First-principles data

1. single Rh adatom at an Al-substituted B-type step of Rh(111), with every second edge atom replaced by Al: PBEsol (remark: the adatom is metastable, as it's lower once it enters or rearranges the surface; the added element's arrangement is assumed) dNN(Rh) at the step foot 2.52 angstrom, atoms-in-molecules (Bader) charge at the step foot -0.35 e, absolute Hirshfeld spin magnetic moment at the base of the step 0.00 μB